r²SCAN predicts that the Nb₂Si (2 1 1) surface in I4/mcm has a workfunction of 4.27 eV.
r²SCAN predicts that the Cu₂HfIn (3 3 1) surface in Fm-3m has a workfunction of 4.63 eV.
r²SCAN gives the ScPt₂In₇ (1 0 0) surface in I4/mmm a workfunction of 4.41 eV.
r²SCAN gives the Sc₂PdAl₈ (1 1 3) surface in P4/mmm a workfunction of 4.45 eV.
r²SCAN+rVV10 predicts that the La₃Pt₈Ga₃ (0 0 1) surface in C2/m has a workfunction of 3.92 eV.
r²SCAN gives the La₁₂Ni₆Ga (3 2 1) surface in Im-3 (without spin polarization) a workfunction of 2.82 eV.
r²SCAN+rVV10 gives the BaAuGa (1 0 0) surface in P2₁3 a workfunction of 2.84 eV.
r²SCAN+rVV10 gives the Sc₅Ge₂ (1 1 -1) surface in C2/c a workfunction of 3.41 eV.